Calculated properties

| formula | space group | functional | result |
|---|---|---|---|
| LiYbGaF6 (lithium ytterbium gallium fluoride) | No. 163 | r²SCAN | number of electrons in occupied 4p states per Ga atom 0.6; occupied Ga 4p band center relative to the Fermi level -10.18 eV; number of electrons in occupied 2p states per F atom 5.5; occupied F 2p band center relative to the Fermi level -8.68 eV |
| (H3O)4(SO4)2·9H2O | No. 8 | r2SCAN+rVV10 | number of electrons in occupied 1s states per H atom 0.4; VBM-referenced center of mass of the occupied H 1s partial DOS -7.06 eV; number of electrons in occupied 3p states per S atom 1.2; VBM-referenced center of mass of the occupied S 3p partial DOS -5.60 eV; number of electrons in occupied 2p states per O atom 5.0; VBM-referenced center of mass of the occupied O 2p partial DOS -3.38 eV |
| Sc-Rh-Pt-Cu compound ScRhPtCu | No. 47 | r²SCAN | number of electrons in occupied 3d states per Cu atom 9.7; occupied Cu 3d band center relative to the Fermi level -2.53 eV |
| rhombohedral BiFeO3 | - | r2SCAN+U | number of electrons in occupied 2p states per O atom 5.1; VBM-referenced center of mass of the occupied O 2p partial DOS -2.64 eV |
| C8H4Cl2N2S2 | No. 2 | r2SCAN+rVV10 | number of electrons in occupied 2p states per C atom 2.6; VBM-referenced center of mass of the occupied C 2p partial DOS -5.77 eV; number of electrons in occupied 1s states per H atom 0.6; VBM-referenced center of mass of the occupied H 1s partial DOS -5.79 eV; number of electrons in occupied 2p states per N atom 3.4; VBM-referenced center of mass of the occupied N 2p partial DOS -4.40 eV |
| BaHgSbH | P3m1 | r2SCAN+rVV10 | number of electrons in occupied 5p states per Ba atom 6.0; VBM-referenced center of mass of the occupied Ba 5p partial DOS -13.56 eV; number of electrons in occupied 5d states per Hg atom 9.9; VBM-referenced center of mass of the occupied Hg 5d partial DOS -7.54 eV; number of electrons in occupied 5s states per Sb atom 1.8; VBM-referenced center of mass of the occupied Sb 5s partial DOS -9.00 eV |
| Nb-Co-Ir compound Nb2Co3Ir | No. 194 | r²SCAN | number of electrons in occupied 4d states per Nb atom 4.3; occupied Nb 4d band center relative to the Fermi level -2.54 eV; number of electrons in occupied 3d states per Co atom 7.7; occupied Co 3d band center relative to the Fermi level -2.67 eV; number of electrons in occupied 5d states per Ir atom 7.9; occupied Ir 5d band center relative to the Fermi level -3.92 eV |
| CsKTcO4 (cesium potassium technetium oxide) | No. 11 | r²SCAN | number of electrons in occupied 2p states per O atom 4.8; VBM-referenced center of mass of the occupied O 2p partial DOS -4.76 eV |
| V4O3F9 | P1 | r2SCAN+U | number of electrons in occupied 3d states per V atom 2.9; VBM-referenced center of mass of the occupied V 3d partial DOS -3.49 eV; number of electrons in occupied 2p states per O atom 4.6; VBM-referenced center of mass of the occupied O 2p partial DOS -3.93 eV; number of electrons in occupied 2p states per F atom 5.6; VBM-referenced center of mass of the occupied F 2p partial DOS -4.91 eV |
| Sr2Fe2O5 (strontium iron oxide) | No. 57 | r2SCAN+U | number of electrons in occupied 3d states per Fe atom 5.7; VBM-referenced center of mass of the occupied Fe 3d partial DOS -5.71 eV; number of electrons in occupied 2p states per O atom 5.2; VBM-referenced center of mass of the occupied O 2p partial DOS -2.66 eV |
| C13H14Cl2CoN2 | No. 11 | r2SCAN+rVV10 | number of electrons in occupied 2p states per C atom 2.8; VBM-referenced center of mass of the occupied C 2p partial DOS -5.50 eV; number of electrons in occupied 3p states per Cl atom 5.7; VBM-referenced center of mass of the occupied Cl 3p partial DOS -2.28 eV |
| Y2ScRhGa3Si2 | Amm2 | r²SCAN | number of electrons in occupied 4s states per Ga atom 1.0; occupied Ga 4s band center relative to the Fermi level -7.30 eV; number of electrons in occupied 4p states per Ga atom 2.2; occupied Ga 4p band center relative to the Fermi level -3.75 eV; number of electrons in occupied 3p states per Si atom 3.0; occupied Si 3p band center relative to the Fermi level -3.23 eV |
| Dy-Co-Ga compound Dy8CoGa3 | No. 186 | r²SCAN | number of electrons in occupied 5d states per Dy atom 2.1; VBM-referenced center of mass of the occupied Dy 5d partial DOS -1.66 eV; number of electrons in occupied 3d states per Co atom 7.9; VBM-referenced center of mass of the occupied Co 3d partial DOS -1.73 eV; number of electrons in occupied 4s states per Ga atom 1.2; VBM-referenced center of mass of the occupied Ga 4s partial DOS -6.41 eV |
| Mg3TaIr4 | P4/mmm | r²SCAN | number of electrons in occupied 5d states per Ta atom 3.9; occupied Ta 5d band center relative to the Fermi level -3.66 eV; number of electrons in occupied 5d states per Ir atom 8.3; occupied Ir 5d band center relative to the Fermi level -2.77 eV |
| Mg-Ag-Ga compound MgAg5Ga2 | No. 139 | r²SCAN | number of electrons in occupied 4d states per Ag atom 9.8; occupied Ag 4d band center relative to the Fermi level -5.24 eV; number of electrons in occupied 4s states per Ga atom 1.5; occupied Ga 4s band center relative to the Fermi level -6.35 eV; number of electrons in occupied 4p states per Ga atom 2.7; occupied Ga 4p band center relative to the Fermi level -3.24 eV |
| AsNaO5Pb | No. 15 | r²SCAN | number of electrons in occupied 4p states per As atom 1.2; VBM-referenced center of mass of the occupied As 4p partial DOS -4.23 eV; number of electrons in occupied 2p states per O atom 4.9; VBM-referenced center of mass of the occupied O 2p partial DOS -1.89 eV |
| Dy2VO5 (dysprosium vanadium oxide) | No. 14 | r2SCAN+U | number of electrons in occupied 5d states per Dy atom 1.2; VBM-referenced center of mass of the occupied Dy 5d partial DOS -4.47 eV; number of electrons in occupied 3d states per V atom 3.0; VBM-referenced center of mass of the occupied V 3d partial DOS -3.98 eV; number of electrons in occupied 2p states per O atom 4.9; VBM-referenced center of mass of the occupied O 2p partial DOS -3.95 eV |
| Zr-Mn compound Zr5Mn | No. 12 | r²SCAN | number of electrons in occupied 4d states per Zr atom 3.2; occupied Zr 4d band center relative to the Fermi level -1.41 eV; number of electrons in occupied 3d states per Mn atom 5.6; occupied Mn 3d band center relative to the Fermi level -2.76 eV |
| RbYTe4 (rubidium yttrium telluride) | No. 125 | r2SCAN+rVV10 | number of electrons in occupied 4p states per Rb atom 6.0; VBM-referenced center of mass of the occupied Rb 4p partial DOS -11.96 eV; number of electrons in occupied 4d states per Y atom 1.9; number of electrons in occupied 5s states per Te atom 1.8; VBM-referenced center of mass of the occupied Te 5s partial DOS -11.49 eV; number of electrons in occupied 5p states per Te atom 4.4 |
| VCr3 | Fm-3m | r²SCAN | number of electrons in occupied 3d states per V atom 3.9; occupied V 3d band center relative to the Fermi level -1.35 eV; number of electrons in occupied 3d states per Cr atom 5.1; occupied Cr 3d band center relative to the Fermi level -1.79 eV |
| LaAgW2O8 (lanthanum silver tungsten oxide) | No. 12 | r²SCAN | number of electrons in occupied 5d states per W atom 3.1; VBM-referenced center of mass of the occupied W 5d partial DOS -4.47 eV; number of electrons in occupied 2p states per O atom 4.8; VBM-referenced center of mass of the occupied O 2p partial DOS -2.78 eV |
| LaPd10Pt2 | Fmmm | r²SCAN | number of electrons in occupied 5d states per La atom 1.8; occupied La 5d band center relative to the Fermi level -2.83 eV; number of electrons in occupied 4f states per La atom 0.2; occupied La 4f band center relative to the Fermi level -1.94 eV; number of electrons in occupied 4d states per Pd atom 9.3; occupied Pd 4d band center relative to the Fermi level -2.45 eV |
| CaZnO2 (calcium zinc oxide) | No. 33 | r²SCAN | number of electrons in occupied 3d states per Zn atom 10; VBM-referenced center of mass of the occupied Zn 3d partial DOS -4.23 eV; number of electrons in occupied 2p states per O atom 5.4; VBM-referenced center of mass of the occupied O 2p partial DOS -1.77 eV |
| YCu11Si (yttrium copper silicide) | No. 12 | r²SCAN | number of electrons in occupied 4d states per Y atom 2.3; occupied Y 4d band center relative to the Fermi level -3.00 eV; number of electrons in occupied 3d states per Cu atom 9.8; occupied Cu 3d band center relative to the Fermi level -3.28 eV; number of electrons in occupied 3p states per Si atom 3.5; occupied Si 3p band center relative to the Fermi level -4.38 eV |
| TlBa6I5 | C2/m | r2SCAN+rVV10 | number of electrons in occupied 6s states per Tl atom 1.7; occupied Tl 6s band center relative to the Fermi level -6.14 eV; number of electrons in occupied 6p states per Tl atom 4.0; occupied Tl 6p band center relative to the Fermi level -0.67 eV; number of electrons in occupied 5p states per Ba atom 6.0; occupied Ba 5p band center relative to the Fermi level -15.00 eV |
| LiTlUBr6 (lithium thallium uranium bromide) | No. 163 | r2SCAN+U | number of electrons in occupied 6s states per Tl atom 2.0; VBM-referenced center of mass of the occupied Tl 6s partial DOS -3.70 eV; number of electrons in occupied 6p states per Tl atom 0.7; number of electrons in occupied 6d states per U atom 2.2; number of electrons in occupied 5f states per U atom 2.8; VBM-referenced center of mass of the occupied U 5f partial DOS -0.85 eV |
| TlInGa2I4 (thallium indium gallium iodide) | No. 10 | r2SCAN+rVV10 | number of electrons in occupied 4s states per Ga atom 2.0; VBM-referenced center of mass of the occupied Ga 4s partial DOS -4.17 eV; number of electrons in occupied 4p states per Ga atom 1.1; number of electrons in occupied 5p states per I atom 5.1; VBM-referenced center of mass of the occupied I 5p partial DOS -2.83 eV |
| C12H14HgN6S2 | No. 2 | r2SCAN+rVV10 | number of electrons in occupied 1s states per H atom 0.6; VBM-referenced center of mass of the occupied H 1s partial DOS -5.69 eV; number of electrons in occupied 3p states per S atom 4.3; VBM-referenced center of mass of the occupied S 3p partial DOS -3.18 eV |
| C16H12BrNO | No. 2 | r2SCAN+rVV10 | number of electrons in occupied 2p states per C atom 2.8; VBM-referenced center of mass of the occupied C 2p partial DOS -5.18 eV; number of electrons in occupied 1s states per H atom 0.7; VBM-referenced center of mass of the occupied H 1s partial DOS -6.16 eV; number of electrons in occupied 2p states per O atom 4.7; VBM-referenced center of mass of the occupied O 2p partial DOS -3.38 eV |
| Ca4CuAgN2 | Amm2 | r²SCAN | number of electrons in occupied 3d states per Cu atom 9.9; occupied Cu 3d band center relative to the Fermi level -2.48 eV; number of electrons in occupied 4d states per Ag atom 9.9; occupied Ag 4d band center relative to the Fermi level -5.01 eV; number of electrons in occupied 2p states per N atom 4.8; occupied N 2p band center relative to the Fermi level -1.68 eV |
| Ho2Ni12As7 (holmium nickel arsenide) | No. 174 | r²SCAN | number of electrons in occupied 5d states per Ho atom 2.4; number of electrons in occupied 3d states per Ni atom 8.9; occupied Ni 3d band center relative to the Fermi level -2.14 eV; number of electrons in occupied 4s states per As atom 1.6; occupied As 4s band center relative to the Fermi level -12.66 eV; number of electrons in occupied 4p states per As atom 3.8 |
| CuSnP (copper tin phosphide) | No. 187 | r²SCAN | number of electrons in occupied 3d states per Cu atom 9.7; occupied Cu 3d band center relative to the Fermi level -3.54 eV; number of electrons in occupied 5s states per Sn atom 1.9; occupied Sn 5s band center relative to the Fermi level -6.11 eV; number of electrons in occupied 5p states per Sn atom 2.0; number of electrons in occupied 3p states per P atom 3.9 |